DFT results

crystal & space group & system & theory & remark & result \\
\hline
trigonal Ga$_{2}$AlBAs$_{4}$ & P3m1, no. 156 & - & GFN1-xTB (tight binding) & - & volume 20.6 Å³/atom \\
trigonal LaYO$_{3}$ & P3m1, no. 156 & +3% biaxial strain in the (10-10) plane & mBJ & - & calculated smallest direct gap 4.930 eV \\
trigonal In$_{4}$P$_{3}$Sb & P3m1, no. 156 & on the lattice of In4As3Sb & DFT-PBE & - & bulk modulus K 33 GPa \\
orthorhombic MgNiPBr & Pmm2, no. 25 & - & DFT-PBEsol & - & D(E) averaged from about 0.2 eV below to about 0.2 eV above E$_{F}$ 0.693 states/eV per atom; mean Fermi velocity ⟨v$_{F}$⟩ 3.240 10⁵ m/s \\
orthorhombic HfTiV$_{2}$O$_{8}$ & C222, no. 21 & - & CHGNet 0.3.0 (machine-learned potential) & without LO-TO splitting & highest optical phonon frequency at Γ 734 cm⁻¹ \\
trigonal Cd$_{3}$HgSe$_{3}$Te & P3m1, no. 156 & - & Stillinger-Weber (force field) & - & bulk modulus K 49 GPa \\
orthorhombic ScHfMo$_{2}$Ga$_{2}$ & Amm2, no. 38 & - & PET-OMAD-S (machine-learned potential) & without LO-TO splitting & highest optical phonon frequency at Γ 318 cm⁻¹ \\
Se3Cl2 & P21/c & +1.2% uniaxial strain along [100] & r2SCAN+D3(BJ) & - & lattice parameter a 7.048 Å; b-axis length 7.942 Å; lattice parameter c 10.86 Å; calculated density 3.876 g/cc; mean nearest-neighbour (NN) spacing 2.302 Å; shortest bond length from Se to its first coordination sphere 2.221 Å \\
hexagonal NaCaP & P$\bar{6}$2m, no. 189 & - & DFT (r2SCAN) & - & directionally averaged hole effective mass (harmonic mean) 0.534 mₑ \\
Sb2TiAlO6 & Pmm2 & at 2.5 GPa & DFT-PBEsol & - & longest Al bond length in the first coordination shell 1.913 Å; volumetric strain -2.469 % \\
LaYGeI$_{2}$ & - & two-dimensional (2D) nanosheet, -0.75% biaxial strain in its plane & HSE06@PBE & doubtful & ionization potential 4.94 eV \\
Li13Sn5 & P-3m1 & at 3 GPa & WC & - & D(E) averaged from about 0.4 eV below to about 0.4 eV above E$_{F}$ 0.178 states/eV per atom \\